zinc hexafluorotitanate (Fm-3m), neutral F vacancy (V_F), simulation box of 32 atoms / r2SCAN / average nearest-neighbor outward relaxation at the defect site: 0.059 Å / max. displacement of host atoms: 0.219 Å
Sc4GeS2 (P21/m), neutral Sc antisite on the Ge site (Sc_Ge), simulation box of 28 atoms / r2SCAN / average nearest-neighbor outward relaxation at the defect site: 0.187 Å / max. displacement of host atoms: 0.395 Å
Ni4TiHf2Si4 (Immm), neutral Si antisite on the Ni site (Si_Ni), simulation box of 33 atoms / r2SCAN / average nearest-neighbor outward relaxation at the defect site: 0.022 Å / max. displacement of host atoms: 0.139 Å
Y2CI2 (R-3m), neutral C vacancy (V_C), simulation box of 35 atoms / r2SCAN+D3(BJ) / average nearest-neighbor outward relaxation at the defect site: 0.164 Å / max. displacement of host atoms: 0.174 Å
Co5B2Si (Fmmm), neutral B vacancy, 32-atom cell / r2SCAN / average nearest-neighbor outward relaxation at the defect site: 0.007 Å / max. displacement of host atoms: 0.049 Å
Au4Mg4Ba3 (Immm), neutral Ba vacancy (V_Ba) (14-fold site), simulation box of 33 atoms / r2SCAN / average nearest-neighbor outward relaxation at the defect site: -0.028 Å / max. displacement of host atoms: 0.093 Å
Hf4InTe8 (R-3m), neutral Hf vacancy (site 2 of 2), 26-atom cell / r2SCAN / average nearest-neighbor outward relaxation at the defect site: -0.002 Å / max. displacement of host atoms: 0.294 Å
FeMn2Sr3O9 (P3m1), neutral Sr vacancy (V_Sr) (site 2 of 3), simulation box of 45 atoms / r2SCAN / average nearest-neighbor outward relaxation at the defect site: 0.069 Å / max. displacement of host atoms: 0.101 Å
SrYCuS3 (Cmcm), neutral Cu vacancy, 36-atom cell / r2SCAN / average nearest-neighbor outward relaxation at the defect site: 0.112 Å / max. displacement of host atoms: 0.125 Å
La6SiP2S3 (C2/m), neutral Si-on-P antisite, 36-atom cell / r2SCAN / average nearest-neighbor outward relaxation at the defect site: 0.016 Å / max. displacement of host atoms: 0.028 Å
Pb4S3Se (P2/m), neutral S vacancy (site 2 of 3), 32-atom cell / r2SCAN+rVV10 / average nearest-neighbor outward relaxation at the defect site: -0.076 Å / max. displacement of host atoms: 0.220 Å
Ga8PAs6Sb (Pm), neutral As vacancy (site 1 of 6), 32-atom cell / r2SCAN / average nearest-neighbor outward relaxation at the defect site: -0.209 Å / max. displacement of host atoms: 0.870 Å
Tl2Na3Br5 (C2/m), neutral Na vacancy (V_Na) (5-fold site), simulation box of 30 atoms / r2SCAN / average nearest-neighbor outward relaxation at the defect site: 0.136 Å / max. displacement of host atoms: 0.238 Å
Ru2NiCu (P4/mmm), neutral Ru-on-Cu antisite, 36-atom cell / r2SCAN / average nearest-neighbor outward relaxation at the defect site: 0.007 Å / max. displacement of host atoms: 0.036 Å
V6MoFe (P4/mmm), neutral Mo vacancy, 32-atom cell / r2SCAN / average nearest-neighbor outward relaxation at the defect site: -0.112 Å / max. displacement of host atoms: 0.112 Å
YScInN3 (Imm2), neutral Sc-on-Y antisite, 30-atom cell / PBEsol / average nearest-neighbor outward relaxation at the defect site: -0.075 Å / max. displacement of host atoms: 0.082 Å
Sc3BC3 (P4/mmm), neutral Sc vacancy (V_Sc) (6-fold site), simulation box of 28 atoms / r2SCAN / average nearest-neighbor outward relaxation at the defect site: 0.129 Å / max. displacement of host atoms: 0.186 Å
Ga3InN4 (P-4m2), neutral Ga antisite on the In site (Ga_In), simulation box of 32 atoms / r2SCAN / average nearest-neighbor outward relaxation at the defect site: -0.155 Å / max. displacement of host atoms: 0.156 Å
NiPd2Sc (P4/mmm), neutral Pd antisite on the Ni site (Pd_Ni), simulation box of 32 atoms / PBEsol / average nearest-neighbor outward relaxation at the defect site: 0.033 Å / max. displacement of host atoms: 0.044 Å
Ga5Al3As8 (P1), neutral Ga vacancy (site 4 of 5), 32-atom cell / r2SCAN / average nearest-neighbor outward relaxation at the defect site: -0.134 Å / max. displacement of host atoms: 0.200 Å
SiGe (R3), neutral Ge vacancy (V_Ge) (site 1 of 4), simulation box of 48 atoms / r2SCAN / average nearest-neighbor outward relaxation at the defect site: -0.260 Å / max. displacement of host atoms: 0.289 Å
Hf5Se7Te3 (P3m1), neutral Te vacancy (V_Te) (site 3 of 3), simulation box of 45 atoms / r2SCAN+D3(BJ) / average nearest-neighbor outward relaxation at the defect site: 0.289 Å / max. displacement of host atoms: 0.335 Å
ZrTa3C4 (R-3m), neutral Ta vacancy (site 1 of 2), 32-atom cell / r2SCAN / average nearest-neighbor outward relaxation at the defect site: 0.071 Å / max. displacement of host atoms: 0.082 Å
SrTiVO5 (C2/c), neutral V vacancy, 32-atom cell / r2SCAN / average nearest-neighbor outward relaxation at the defect site: 0.193 Å / max. displacement of host atoms: 0.462 Å
SnZrRa2O6 (Fm-3m), neutral Ra antisite on the Zr site (Ra_Zr), simulation box of 40 atoms / r2SCAN / average nearest-neighbor outward relaxation at the defect site: 0.178 Å / max. displacement of host atoms: 0.178 Å
Sn3Ge2Si7 (P3m1), neutral Sn vacancy (V_Sn) (site 3 of 3), simulation box of 48 atoms / r2SCAN / average nearest-neighbor outward relaxation at the defect site: -0.794 Å / max. displacement of host atoms: 2.682 Å
Zr4CO (P2/m), neutral Zr vacancy (V_Zr) (next to 1 C and 2 O), simulation box of 24 atoms / r2SCAN / average nearest-neighbor outward relaxation at the defect site: 0.142 Å / max. displacement of host atoms: 0.158 Å
lithium aluminum selenide (I-42d), neutral Se vacancy (V_Se), simulation box of 32 atoms / HSE06 / average nearest-neighbor outward relaxation at the defect site: -0.021 Å / max. displacement of host atoms: 0.581 Å
ZnAu4Ba2Ge3 (P-4m2), neutral Au vacancy (V_Au) (site 1 of 3), simulation box of 30 atoms / r2SCAN / average nearest-neighbor outward relaxation at the defect site: 0.108 Å / max. displacement of host atoms: 0.240 Å
Cu2Pt7Ca3 (C2/m), neutral Ca vacancy (V_Ca) (16-fold site), simulation box of 36 atoms / r2SCAN / average nearest-neighbor outward relaxation at the defect site: -0.049 Å / max. displacement of host atoms: 0.308 Å
InZn6Cu6 (C2/m), neutral Cu antisite on the Zn site (Cu_Zn) (site 3 of 3), simulation box of 26 atoms / r2SCAN / average nearest-neighbor outward relaxation at the defect site: -0.024 Å / max. displacement of host atoms: 0.072 Å
Hf2TiInN (P4/mmm), neutral Ti vacancy, 30-atom cell / r2SCAN / average nearest-neighbor outward relaxation at the defect site: -0.004 Å / max. displacement of host atoms: 0.057 Å